DFT results

compound	space group	system	functional	remark	result
clean Si(001)-2×1, strained by +3.0% in its plane, with its top layer of Bi	-	reaction 2 Bi (top layer) → Bi2(g) + a dimer vacancy (desorption of a group V dimer) at the two atoms of one dimer (bare Bi and bare Bi), 2.51 nm² cell	r2SCAN+rVV10	not checked against measurements; for the first to leave a perfect terrace	overall reaction energy, products separated 5.00 eV
gas-phase reaction BMe → B + Me	-	-	a collision-limit estimate on CCSD(T)//PBE0-D3(BJ)	not checked against measurements	upper-bound log10 k(p→∞) at 200 °C, with k in s⁻¹ -24.8; upper-bound log10 k(p→∞) at 300 °C, with k in s⁻¹ -17.5; upper-bound log10 k(p→∞) at 400 °C, with k in s⁻¹ -12.4
2H-tungsten diselenide	-	(H_i + P_Se) complex, 2H polytype, at the measured lattice, charge 0, C3v symmetry, local vibrational mode: the 2nd highest of 4, a bend or wag of H across its bond to P, 2-fold degenerate	RPBE	-	harmonic vibrational frequency 623 cm^-1
bare RuAl(110) surface	-	surface Ru atom (bonded to H, 6 Al and 4 Ru; 0.1 Å above the adsorbate-free surface's top heavy atom) beside reacted MeSH (split into CH3S (on Ru) and H (on Ru)), surface coverage 1.00 nm⁻²	RPBE ΔSCF on r2SCAN+rVV10 geometries	its lab check passed, but had no case like this; other products may be lower	ΔEB(Ru 3d5/2) relative to the substrate line -0.06 eV
bare Cu2O(111) surface	-	ordered monolayer of the thiol C4H10S (R-SH → RS* + H*, R = butyl, H* on a surface anion), molecules packed at 3.23 per nm², 1 to a cell	BEEF-vdW on rev-vdW-DF2 geometries	not checked against measurements; a non-stoichiometric surface may be more stable; includes a rearrangement of the surface	reaction energy per molecule relative to the uncoated surface and gas-phase molecules (negative = favorable) -1.75 eV
bond scission of adsorbed Al(CH3)2F that gives Al(CH3)2* and F* on molybdenum (321)	-	-	RPBE//rev-vdW-DF2	this method puts whole depositions too far uphill	ΔEr (each adsorbed species calculated separately) -0.46 eV
amorphous InGaZnO4 of low density (4.75 g/cm³)	-	O atom (bonded to 2 In and 1 Zn; 3.25 Å from the defect) at interstitial H (charge -1; as a hydroxyl; nearest metals Ga at 2.4 Å, Zn at 2.7 Å, In at 2.7 Å, In at 2.9 Å and Ga at 2.9 Å)	HSE06 on r2SCAN geometries	such values missed their lab check; a learned potential made the glass; it may ionize in a larger cell; metals trap two of the electrons, and in HSE06 such forms are almost never as stable as charge +1	¹⁷O C_Q 5.29 MHz
monoclinic hafnium oxide	P21/c, No. 14	(O_i + O_i) complex, charge +1, spin 1/2, about C1 symmetry, nucleus: O with 1 O at 1.37 Å and 3 Hf at 2.21 to 2.82 Å, part of the defect and with the most spin	r2SCAN on HSE06 geometries	-	atomic spin population (Voronoi partitioning) 0.517 electrons
gaseous MoHCl4⁺	-	triplet, rearranged, cation of: tetrachlorohydridomolybdenum	ωB97X-D3(BJ)	-	Hirshfeld partial charge on molybdenum 0.70 e; Hirshfeld partial charge on hydrogen 0.20 e; lowest Hirshfeld partial charge on any Cl atom -0.05 e; Hirshfeld charge of the most positive chlorine atom 0.19 e; Hirshfeld spin density on Mo 1.55; Hirshfeld spin density on H 0.01
gas-phase reaction SiHCl3 → SiCl2 + HCl	-	-	transition-state theory on PBE0-D3(BJ)	not checked against measurements	log10 of the high-pressure-limit rate constant in s⁻¹ at 200 °C -16.1; log10 of the high-pressure-limit rate constant in s⁻¹ at 300 °C -10.8; log10 of the high-pressure-limit rate constant in s⁻¹ at 400 °C -7.1
single Fe atom on free-standing ML 1T-SnS2 with a top-bottom S vacancy pair at the shortest possible separation	-	-	r2SCAN+rVV10	not checked against measurements; assumes that the spin changes freely	through-plane migration barrier across the sheet from the landing site 1.53 eV
gaseous RhCp(C4H6)	-	name: (butadiene)(cyclopentadienyl)rhodium	B2GP-PLYP-D3(BJ)//ωB97X-D3(BJ)	not checked against measurements	ionization energy without geometry relaxation 7.28 eV; adiabatic ionization energy (AIE) 6.86 eV
bare tetragonal W2N(001), of the β-Mo2N type	-	surface N atom (bonded to 5 W; level with the surface's top heavy atom; one of 8 alike)	r2SCAN on r2SCAN+rVV10 geometries	the surface is metastable, as it has a lower form	ground-state QTAIM charge of N -1.59 e; QTAIM charge of N in the presence of the core hole, including the hole's charge -1.37 e
melonite (nickel ditelluride)	-	r2SCAN lattice parameters and atomic positions	LAK + Boltzmann transport with a constant mean free path	the same calculation in r2SCAN missed its lab check; without dispersion, so weakly bound layers or chains may lie too far apart; a component's sign depends on the scattering that is assumed	weak-field ordinary Hall coefficient at 295 K with the magnetic field along the a axis -3.39 ×10⁻¹⁰ m³/C; low-field ordinary Hall coefficient RH at 295 K for B ∥ c -3.37 ×10⁻¹⁰ m³/C; ordinary RH at 295 K (low-field limit, directional average, negative if electron-like) -3.38 ×10⁻¹⁰ m³/C
dissociation of RuH2Cl2 into RuH2Cl and Cl in the gas phase	-	-	ωB97M-V//ωB97X-D3(BJ)	not checked against measurements; a species has a lower, rearranged form	ΔE_diss(0 K) 3.61 eV
gas-phase reaction [Zn(OSiMe3)2]2 → 2 Zn(OSiMe3)2	-	-	a collision-limit estimate on ωB97M-V//PBE0-D3(BJ)	not checked against measurements	upper-bound log10 k(p→∞) at 200 °C, with k in s⁻¹ 3.4; upper-bound log10 k(p→∞) at 300 °C, with k in s⁻¹ 6.7; upper-bound log10 k(p→∞) at 400 °C, with k in s⁻¹ 9.0
tetragonal (P42/nmc) ZrO2 doped with Sn on 3.12% of the cation sites, plus uncompensated vacancies on 1.56% of the O sites	-	cell and ions relaxed to zero stress, single Zr31SnO63 SQS cell	r2SCAN+rVV10	-	average transverse effective charge Z*T of Sn 3.19 e; average transverse effective charge Z*T of Zr 5.46 e; average transverse effective charge Z*T of O -2.74 e
diamond cubic silicon	Fd-3m, No. 227	(H_i + Pt_Si) complex, charge 0, Cs symmetry, local vibrational mode: the highest of 3, mainly a stretch of Pt-H	DFT (r2SCAN)	-	harmonic frequency shift on replacing the defect's hydrogen with deuterium -579.2 cm^-1; harmonic frequency ratio r = ω(H)/ω(D) for deuterium substitution of the defect's hydrogen 1.411
polar o-phase Hf0.5Zr0.5O2 (Pca2_1) doped with Y on 6.25% of cation sites, with 1.56% of the O sites vacant for charge compensation and a further 1.56% vacant uncompensated	-	cell and ions relaxed to zero stress, single Hf15Zr15Y2O62 SQS cell, single-domain state, 1 along the long axis, 3 along P measured from the fluorite phase	hybrid DFT (HSE06)	not checked against measurements	second-order elastic constant C11 341 GPa; second-order elastic constant C22 390 GPa; second-order elastic constant C33 385 GPa; second-order elastic constant C23 128 GPa; second-order elastic constant C13 104 GPa; second-order elastic constant C12 135 GPa
[Y(HO2)(H2O)6]²⁺ + HO2⁻ = [Y(HO2)2(H2O)5]⁺ + H2O (aqueous)	-	ligand, in any protonation state: peroxide	LC-ωPBE-D3(BJ)/SMD//B3LYP-D4 with no outer waters	the same calculation in ωB97M-V/SMD missed its lab check; the method's mean absolute error on like measurements is 8.8 log units	base-10 logarithm of the binding constant K at 25 °C 8.6
Nb(CH3)Cl_ads → Nb(CH3)_ads + Cl_ads on silicon-terminated NbSi2(10-12)	-	-	harmonic transition-state theory on rev-vdW-DF2	this method missed its lab check on barriers	base-10 logarithm of the forward reaction rate constant in s⁻¹ at 200 °C 5.8; base-10 logarithm of the forward reaction rate constant in s⁻¹ at 300 °C 7.3; base-10 logarithm of the forward reaction rate constant in s⁻¹ at 400 °C 8.2; lg(k_rev/s⁻¹) at 300 °C, site-normalised, unit coverages 8.8
gas-phase reaction RhCp(CO)(OH2) → RhCp(OH2) + CO	-	-	a collision-limit estimate on PBE0-D3(BJ)	not checked against measurements	upper-bound log10 k(p→∞) at 200 °C, with k in s⁻¹ -4.7; upper-bound log10 k(p→∞) at 300 °C, with k in s⁻¹ -0.6; upper-bound log10 k(p→∞) at 400 °C, with k in s⁻¹ 2.3
α-quartz silica	-	S_O	DD-RSH-CAM	the carriers may be the host's own; a charge may not be stable; the host's gap may be too wide	E(2+/1+) - E_VBM 1.83 eV; E_CBM - E(2+/1+) 9.10 eV
NiSi	Pnma	Mg on Ni's site, rich limits set by the pure elements or spontaneous vacancies, ignoring other compounds	DFT (r2SCAN)	not checked against measurements	Mg impurity formation energy in the Ni-rich limit, referenced to bulk Mg 2.84 eV; Mg impurity formation energy in the Si-rich limit, referenced to bulk Mg 1.90 eV